Computed values

Crystal & Space group & Functional & Volume [A^3/atom] \\
\hline
Cu2PdCl4 & P4/mcc & r2SCAN+rVV10 & 21 \\
Sr2ZnO2Br2 & P21/m & HSEsol & 25 \\